Calculated properties

Within transition-state theory with Eckart tunneling on ωB97M-V//ωB97X-D3(BJ), the metathesis reaction HfF₄ + SiCl(CH₃)₃ → HfClF₃ + SiF(CH₃)₃ in the gas phase (remark: not checked against measurements) is found to have a log10 of the rate constant in cm³ molecule⁻¹ s⁻¹ (100 °C, high-pressure limit) of -18.4, a log10 of the rate constant in cm³ molecule⁻¹ s⁻¹ (200 °C, high-pressure limit) of -17.6, a log10 of the rate constant in cm³ molecule⁻¹ s⁻¹ (300 °C, high-pressure limit) of -17.0 and a log10 of the rate constant in cm³ molecule⁻¹ s⁻¹ (400 °C, high-pressure limit) of -16.6.

the gas-phase protolysis Ga(CH3)2(NH2) + NH3 → Ga(CH3)(NH2)2 + CH4 was studied in transition-state theory with Eckart tunneling on PBE0-D3(BJ)//ωB97X-D3(BJ) (remark: the same calculation in ωB97M-V missed its lab check on rates), where its log10 of the rate constant in cm³ molecule⁻¹ s⁻¹ (100 °C, high-pressure limit) equals -24.1, its log10 of the rate constant in cm³ molecule⁻¹ s⁻¹ (200 °C, high-pressure limit) equals -22.0, its log10 of the rate constant in cm³ molecule⁻¹ s⁻¹ (300 °C, high-pressure limit) equals -20.4 and its log10 of the rate constant in cm³ molecule⁻¹ s⁻¹ (400 °C, high-pressure limit) equals -19.2.

Within transition-state theory with Eckart tunneling on PBE0-D3(BJ)//ωB97X-D3(BJ), the gas-phase abstraction Ti(N(CH3)2)2Cl2 + H → Ti(CH3NCH2)(N(CH3)2)Cl2 + H2 (remark: not checked against measurements) is found to have a log10 of the rate constant in cm³ molecule⁻¹ s⁻¹ (100 °C, high-pressure limit) of -11.5, a log10 of the rate constant in cm³ molecule⁻¹ s⁻¹ (200 °C, high-pressure limit) of -11.3, a log10 of the rate constant in cm³ molecule⁻¹ s⁻¹ (300 °C, high-pressure limit) of -11.2 and a log10 of the rate constant in cm³ molecule⁻¹ s⁻¹ (400 °C, high-pressure limit) of -11.1.

Within transition-state theory with Eckart tunneling on PBE0-D3(BJ)//ωB97X-D3(BJ), gas-phase silyl group transfer between SiF₄ and SiHCl₃ producing SiCl₃SiF₃ and HF (remark: not checked against measurements) is found to have a log10 of the rate constant in cm³ molecule⁻¹ s⁻¹ (100 °C, high-pressure limit) of -54.1, a log10 of the rate constant in cm³ molecule⁻¹ s⁻¹ (200 °C, high-pressure limit) of -45.7, a log10 of the rate constant in cm³ molecule⁻¹ s⁻¹ (300 °C, high-pressure limit) of -40.1 and a log10 of the rate constant in cm³ molecule⁻¹ s⁻¹ (400 °C, high-pressure limit) of -36.2.

the metathesis reaction BHCl₂ + SiH₄ → BH₂Cl + SiH₃Cl in the gas phase was studied in transition-state theory with Eckart tunneling on ωB97M-V//ωB97X-D3(BJ) (remark: not checked against measurements), where its log10 of the rate constant in cm³ molecule⁻¹ s⁻¹ (100 °C, high-pressure limit) equals -25.2, its log10 of the rate constant in cm³ molecule⁻¹ s⁻¹ (200 °C, high-pressure limit) equals -22.7, its log10 of the rate constant in cm³ molecule⁻¹ s⁻¹ (300 °C, high-pressure limit) equals -21.0 and its log10 of the rate constant in cm³ molecule⁻¹ s⁻¹ (400 °C, high-pressure limit) equals -19.7.

Within transition-state theory with Eckart tunneling on CCSD(T)//ωB97X-D3(BJ), the formation of GeH₂ClSiH₂Cl from SiH₂Cl₂ and GeH₂ via gas-phase insertion (remark: the same calculation in ωB97M-V missed its lab check on rates; may be far slower at low pressure; its basis overbinds saddles with such heavy atoms, so the barrier is probably too low) is found to have a log10 of the rate constant in cm³ molecule⁻¹ s⁻¹ (100 °C, high-pressure limit) of -15.6, a log10 of the rate constant in cm³ molecule⁻¹ s⁻¹ (200 °C, high-pressure limit) of -15.2, a log10 of the rate constant in cm³ molecule⁻¹ s⁻¹ (300 °C, high-pressure limit) of -14.9 and a log10 of the rate constant in cm³ molecule⁻¹ s⁻¹ (400 °C, high-pressure limit) of -14.6.

the gas-phase silylation Ru(CH₂CHCH₂)₂(1,5-C8H12) + SiH₄ → Ru(CH₂CHCH₂)(SiH₃)(1,5-C8H12) + CH₃CHCH₂ (cod: 1,5-cyclooctadiene) was studied in transition-state theory with Eckart tunneling on r2SCAN-D4//ωB97X-D3(BJ) (remark: not checked against measurements; part of the path wasn't followed, so the barrier may be higher), where its log10 of the rate constant in cm³ molecule⁻¹ s⁻¹ (100 °C, high-pressure limit) equals -23.8, its log10 of the rate constant in cm³ molecule⁻¹ s⁻¹ (200 °C, high-pressure limit) equals -21.4, its log10 of the rate constant in cm³ molecule⁻¹ s⁻¹ (300 °C, high-pressure limit) equals -19.9 and its log10 of the rate constant in cm³ molecule⁻¹ s⁻¹ (400 °C, high-pressure limit) equals -18.8.

Within transition-state theory with Eckart tunneling on PW6B95-D3(BJ)//ωB97X-D3(BJ), the gas-phase ligand exchange TiHCpCl2 + SiH4 → TiH2CpCl + SiH3Cl (remark: not checked against measurements) is found to have a log10 of the rate constant in cm³ molecule⁻¹ s⁻¹ (100 °C, high-pressure limit) of -25.9, a log10 of the rate constant in cm³ molecule⁻¹ s⁻¹ (200 °C, high-pressure limit) of -23.3, a log10 of the rate constant in cm³ molecule⁻¹ s⁻¹ (300 °C, high-pressure limit) of -21.6 and a log10 of the rate constant in cm³ molecule⁻¹ s⁻¹ (400 °C, high-pressure limit) of -20.4.

the formation of SiH(CH₃)₂(N(CH₃)₂) and AlH(CH₃)₂ by gas-phase ligand metathesis of SiH₂(CH₃)(N(CH₃)₂) with Al(CH₃)₃ was studied in transition-state theory with Eckart tunneling on PBE0-D3(BJ)//ωB97X-D3(BJ) (remark: not checked against measurements), where its log10 of the rate constant in cm³ molecule⁻¹ s⁻¹ (100 °C, high-pressure limit) equals -21.6, its log10 of the rate constant in cm³ molecule⁻¹ s⁻¹ (200 °C, high-pressure limit) equals -20.4, its log10 of the rate constant in cm³ molecule⁻¹ s⁻¹ (300 °C, high-pressure limit) equals -19.5 and its log10 of the rate constant in cm³ molecule⁻¹ s⁻¹ (400 °C, high-pressure limit) equals -18.9.

Within transition-state theory with Eckart tunneling on PBE0-D3(BJ)//ωB97X-D3(BJ), the homogeneous gas-phase protolytic reaction between SiCl₃CH₃ and HCl producing SiCl₄ and CH₄ (remark: the same calculation in ωB97M-V missed its lab check on rates) is found to have a log10 of the rate constant in cm³ molecule⁻¹ s⁻¹ (100 °C, high-pressure limit) of -41.3, a log10 of the rate constant in cm³ molecule⁻¹ s⁻¹ (200 °C, high-pressure limit) of -35.4, a log10 of the rate constant in cm³ molecule⁻¹ s⁻¹ (300 °C, high-pressure limit) of -31.6 and a log10 of the rate constant in cm³ molecule⁻¹ s⁻¹ (400 °C, high-pressure limit) of -28.8.

Within transition-state theory with Eckart tunneling on CCSD(T)//ωB97X-D3(BJ), the metathesis reaction NiCl₂ + GeH₄ → NiHCl + GeH₃Cl in the gas phase (remark: not checked against measurements; its basis overbinds saddles with such heavy atoms, so the barrier is probably too low) is found to have a log10 of the rate constant in cm³ molecule⁻¹ s⁻¹ (100 °C, high-pressure limit) of -21.9, a log10 of the rate constant in cm³ molecule⁻¹ s⁻¹ (200 °C, high-pressure limit) of -19.8, a log10 of the rate constant in cm³ molecule⁻¹ s⁻¹ (300 °C, high-pressure limit) of -18.3 and a log10 of the rate constant in cm³ molecule⁻¹ s⁻¹ (400 °C, high-pressure limit) of -17.3.

gas-phase silyl group transfer between IrCl₃ and SiHCl₃ producing Ir(SiCl₃)Cl₂ and HCl was studied in transition-state theory with Eckart tunneling on ωB97M-V//ωB97X-D3(BJ) (remark: not checked against measurements; overstated, as the saddle lies below the reactants; strong spin-orbit coupling is left out), where its log10 of the rate constant in cm³ molecule⁻¹ s⁻¹ (100 °C, high-pressure limit) equals -9.9, its log10 of the rate constant in cm³ molecule⁻¹ s⁻¹ (200 °C, high-pressure limit) equals -10.8, its log10 of the rate constant in cm³ molecule⁻¹ s⁻¹ (300 °C, high-pressure limit) equals -11.4 and its log10 of the rate constant in cm³ molecule⁻¹ s⁻¹ (400 °C, high-pressure limit) equals -11.9.

the gas-phase protolysis Ru(dmpd)2 + N2H4 → Ru(NH2NH)(dmpd) + Hdmpd (Hdmpd: 2,4-dimethyl-1,3-pentadiene, dmpd: 2,4-dimethylpentadienyl) was studied in transition-state theory with Eckart tunneling on PBE0-D3(BJ)//ωB97X-D3(BJ) (remark: the same calculation in ωB97M-V missed its lab check on rates), where its log10 of the rate constant in cm³ molecule⁻¹ s⁻¹ (100 °C, high-pressure limit) equals -22.6, its log10 of the rate constant in cm³ molecule⁻¹ s⁻¹ (200 °C, high-pressure limit) equals -20.5, its log10 of the rate constant in cm³ molecule⁻¹ s⁻¹ (300 °C, high-pressure limit) equals -19.4 and its log10 of the rate constant in cm³ molecule⁻¹ s⁻¹ (400 °C, high-pressure limit) equals -18.7.

Within transition-state theory with Eckart tunneling on PW6B95-D3(BJ)//ωB97X-D3(BJ), the gas-phase ligand exchange MoHCp(CO)3 + AlCl3 → MoHCl(CO)3 + AlCpCl2 (remark: not checked against measurements; in ωB97M-V at 300 °C it's limited by the products' separation, so only an upper bound) is found to have a log10 of the rate constant in cm³ molecule⁻¹ s⁻¹ (100 °C, high-pressure limit) of -32.5, a log10 of the rate constant in cm³ molecule⁻¹ s⁻¹ (200 °C, high-pressure limit) of -27.2, a log10 of the rate constant in cm³ molecule⁻¹ s⁻¹ (300 °C, high-pressure limit) of -23.7 and a log10 of the rate constant in cm³ molecule⁻¹ s⁻¹ (400 °C, high-pressure limit) of -21.4.

Within transition-state theory with Eckart tunneling on r2SCAN-D4//ωB97X-D3(BJ), the bimolecular oxidative-addition reaction between PtCl₂(CO)(g) and HBr(g) producing PtHBrCl₂(CO)(g) (remark: the same calculation in ωB97M-V missed its lab check on rates; overstated, as the saddle lies below the reactants; may be far slower at low pressure) is found to have a log10 of the rate constant in cm³ molecule⁻¹ s⁻¹ (100 °C, high-pressure limit) of -10.8, a log10 of the rate constant in cm³ molecule⁻¹ s⁻¹ (200 °C, high-pressure limit) of -11.3, a log10 of the rate constant in cm³ molecule⁻¹ s⁻¹ (300 °C, high-pressure limit) of -11.6 and a log10 of the rate constant in cm³ molecule⁻¹ s⁻¹ (400 °C, high-pressure limit) of -11.7.

Within transition-state theory with Eckart tunneling on PW6B95-D3(BJ)//ωB97X-D3(BJ), the homogeneous gas-phase protolytic reaction between Mo(CH₂CHCH₂)₄ and HI producing Mo(CH₂CHCH₂)₃I and CH₃CHCH₂ (remark: the same calculation in ωB97M-V missed its lab check on rates) is found to have a log10 of the rate constant in cm³ molecule⁻¹ s⁻¹ (100 °C, high-pressure limit) of -19.8, a log10 of the rate constant in cm³ molecule⁻¹ s⁻¹ (200 °C, high-pressure limit) of -18.4, a log10 of the rate constant in cm³ molecule⁻¹ s⁻¹ (300 °C, high-pressure limit) of -17.4 and a log10 of the rate constant in cm³ molecule⁻¹ s⁻¹ (400 °C, high-pressure limit) of -16.7.

Within transition-state theory with Eckart tunneling on CCSD(T)//ωB97X-D3(BJ), the metathesis reaction TaH(CH₃)₂Cl₂ + AlH₃ → TaH₂(CH₃)Cl₂ + AlH₂(CH₃) in the gas phase (remark: not checked against measurements; overstated, as the saddle lies below the reactants; its basis overbinds saddles with such heavy atoms, so the barrier is probably too low) is found to have a log10 of the rate constant in cm³ molecule⁻¹ s⁻¹ (100 °C, high-pressure limit) of -9.7, a log10 of the rate constant in cm³ molecule⁻¹ s⁻¹ (200 °C, high-pressure limit) of -10.2, a log10 of the rate constant in cm³ molecule⁻¹ s⁻¹ (300 °C, high-pressure limit) of -10.8 and a log10 of the rate constant in cm³ molecule⁻¹ s⁻¹ (400 °C, high-pressure limit) of -11.2.

Within transition-state theory with Eckart tunneling on CCSD(T)//ωB97X-D3(BJ), gas-phase protolytic ligand exchange between AlH(CH₃)₂ and HN(CH₃)₂ forming Al(N(CH₃)₂)(CH₃)₂ and H₂ (remark: the same calculation in ωB97M-V missed its lab check on rates) is found to have a log10 of the rate constant in cm³ molecule⁻¹ s⁻¹ (100 °C, high-pressure limit) of -14.8, a log10 of the rate constant in cm³ molecule⁻¹ s⁻¹ (200 °C, high-pressure limit) of -14.8, a log10 of the rate constant in cm³ molecule⁻¹ s⁻¹ (300 °C, high-pressure limit) of -14.7 and a log10 of the rate constant in cm³ molecule⁻¹ s⁻¹ (400 °C, high-pressure limit) of -14.6.

the gas-phase protolysis WO(OH)3Cl + H2O → WO(OH)4 + HCl was studied in transition-state theory with Eckart tunneling on PW6B95-D3(BJ)//ωB97X-D3(BJ) (remark: the same calculation in ωB97M-V missed its lab check on rates), where its log10 of the rate constant in cm³ molecule⁻¹ s⁻¹ (100 °C, high-pressure limit) equals -15.3, its log10 of the rate constant in cm³ molecule⁻¹ s⁻¹ (200 °C, high-pressure limit) equals -15.0, its log10 of the rate constant in cm³ molecule⁻¹ s⁻¹ (300 °C, high-pressure limit) equals -14.8 and its log10 of the rate constant in cm³ molecule⁻¹ s⁻¹ (400 °C, high-pressure limit) equals -14.6.

Within transition-state theory with Eckart tunneling on PBE0-D3(BJ)//ωB97X-D3(BJ), the homogeneous gas-phase protolytic reaction between WBr₅ and HI producing WBr₄I and HBr (remark: the same calculation in ωB97M-V missed its lab check on rates; strong spin-orbit coupling is left out) is found to have a log10 of the rate constant in cm³ molecule⁻¹ s⁻¹ (100 °C, high-pressure limit) of -14.5, a log10 of the rate constant in cm³ molecule⁻¹ s⁻¹ (200 °C, high-pressure limit) of -14.4, a log10 of the rate constant in cm³ molecule⁻¹ s⁻¹ (300 °C, high-pressure limit) of -14.3 and a log10 of the rate constant in cm³ molecule⁻¹ s⁻¹ (400 °C, high-pressure limit) of -14.2.

Within transition-state theory with Eckart tunneling on PW6B95-D3(BJ)//ωB97X-D3(BJ) (ωB97X-V for some structures), the gas-phase protolysis Ni(dmap)2 + CH3OH → Ni(CH3O)(dmap) + Hdmap (Hdmap: 1-dimethylamino-2-propanol, dmap: 1-dimethylamino-2-propoxide) (remark: the same calculation in ωB97M-V missed its lab check on rates; in ωB97M-V at 300 °C it's limited by the products' separation, so only an upper bound; needs a change of spin, so may be far slower; another path, which needs no crossing of spins, may set the rate; overstated, as the saddle lies below the reactants) is found to have a log10 of the rate constant in cm³ molecule⁻¹ s⁻¹ (100 °C, triplet path, high-pressure limit) of -17.4, a log10 of the rate constant in cm³ molecule⁻¹ s⁻¹ (200 °C, triplet path, high-pressure limit) of -14.9, a log10 of the rate constant in cm³ molecule⁻¹ s⁻¹ (300 °C, triplet path, high-pressure limit) of -13.3 and a log10 of the rate constant in cm³ molecule⁻¹ s⁻¹ (400 °C, triplet path, high-pressure limit) of -12.3.

gas-phase protolytic ligand exchange between WCl₅ and CH₃C(O)OH forming W(CH₃C(O)O)Cl₄ and HCl was studied in transition-state theory with Eckart tunneling on r2SCAN-D4//ωB97X-D3(BJ) (remark: the same calculation in ωB97M-V missed its lab check on rates; part of the path wasn't followed, so the barrier may be higher; overstated, as the saddle lies below the reactants; strong spin-orbit coupling is left out), where its log10 of the rate constant in cm³ molecule⁻¹ s⁻¹ (100 °C, high-pressure limit) equals -13.7, its log10 of the rate constant in cm³ molecule⁻¹ s⁻¹ (200 °C, high-pressure limit) equals -13.8, its log10 of the rate constant in cm³ molecule⁻¹ s⁻¹ (300 °C, high-pressure limit) equals -13.8 and its log10 of the rate constant in cm³ molecule⁻¹ s⁻¹ (400 °C, high-pressure limit) equals -13.7.

the gas-phase ligand exchange Sn(CH3)4 + Si2H6 → SnH(CH3)3 + CH3SiH2SiH3 was studied in transition-state theory with Eckart tunneling on r2SCAN-D4//ωB97X-D3(BJ) (remark: not checked against measurements), where its log10 of the rate constant in cm³ molecule⁻¹ s⁻¹ (100 °C, high-pressure limit) equals -46.6, its log10 of the rate constant in cm³ molecule⁻¹ s⁻¹ (200 °C, high-pressure limit) equals -39.8, its log10 of the rate constant in cm³ molecule⁻¹ s⁻¹ (300 °C, high-pressure limit) equals -35.2 and its log10 of the rate constant in cm³ molecule⁻¹ s⁻¹ (400 °C, high-pressure limit) equals -32.1.

the reaction of Cu(dmap)2 with CH₃ in the gas phase to form Cu(CH₃N(CH₃)CH₂C(CH₃)O)(dmap) + CH₄ (dmap: 1-dimethylamino-2-propoxide) was studied in transition-state theory with Eckart tunneling on r2SCAN-D4//ωB97X-D3(BJ) (remark: not checked against measurements; spin-contaminated), where its log10 of the rate constant in cm³ molecule⁻¹ s⁻¹ (100 °C, high-pressure limit) equals -14.0, its log10 of the rate constant in cm³ molecule⁻¹ s⁻¹ (200 °C, high-pressure limit) equals -13.9, its log10 of the rate constant in cm³ molecule⁻¹ s⁻¹ (300 °C, high-pressure limit) equals -13.7 and its log10 of the rate constant in cm³ molecule⁻¹ s⁻¹ (400 °C, high-pressure limit) equals -13.6.